At the r2SCAN+rVV10 level, Mg5S3Se2 (Cm) shows a theoretical energy band gap of 3.45 eV.
As measured, FeSe2 (Pnnm) at ambient pressure has a band gap of 0.9 eV. According to DFT-HSE06, marcasite-type iron diselenide (at 4 GPa) has a theoretical energy band gap of 1.63 eV.
According to N12, Ba2Mg3Ag (R-3m) has a formation energy of -0.03 eV/atom.
According to DFT-PBEsol, InSe (indium(II) selenide) (Pnnm) has a mean atomic volume of 25.5 Å3/atom.
According to SCAN, LaTaAs (P4/nmm) has a formation energy of -0.80 eV/atom.
At the DFT-PBEsol level, LiAgAl2TeSe3 (Cm) (remark: doubtful) shows a harmonic mean of the directional hole effective masses of 0.656 mₑ.
At the TM level, Be3CdSeTe3 (R3m) shows a formation energy of -0.33 eV/atom.
At the DFT-HSE06 level, InGa2PBi2 (P3m1) shows a density of states within about 0.2 eV of the Fermi energy of 0.100 states/eV per atom.